First-principles data

ordered Cd0.75Hg0.25S0.75Te0.25 (Cm)
functional: PBEsol
θD from elastic constants: 179.3 K

AtO6RbSr2 (R-3)
functional: PBEsol
θD from elastic constants: 281.3 K

NiAu2Zn (P4/mmm)
functional: PBEsol
θD from elastic constants: 257.1 K

Cl6Li2PbSn (R3)
functional: PBEsol
θD from elastic constants: 171.7 K

IrTi2 (I4/mmm)
functional: rev-vdW-DF2
θD from elastic constants: 414.0 K

AlAs2BGaN (Cm)
functional: PET-MAD-S 1.6 (machine-learned potential)
θD from elastic constants: 467.4 K

ordered Ga0.25In0.75Sb0.75As0.25 (Pmm2)
functional: optB88-vdW
θD from elastic constants: 199.5 K

Rb2CdF4 (I4/mmm)
functional: PBEsol
θD from elastic constants: 240.3 K